First-principles data

α-beryllium chloride, Te on the Cl site, x_Te = 5%
functional: r2SCAN+D3(BJ)
net spin moment of the cell: 1 μB
largest spin moment on one atom: 0.490 μB

Ga2InAl3N6 (P1), neutral Ga-site vacancy (site 2 of 2), cell size N_atoms = 36
functional: DFT (PBE)
net spin moment of the cell: 3 μB
largest spin moment on one atom: 0.464 μB